Simulation summary

c-Si, Sb_Si–C_i, charge 0, spin 1/2, about Cs symmetry, nucleus: Si with 1 C at 1.77 Å, 2 Si at 2.31 Å and 1 Sb at 2.67 Å, 2.74 Å from the atom with the most spin by r2SCAN on HSE06 geometries → net unpaired spin inside the atomic Voronoi polyhedron 0.017 electrons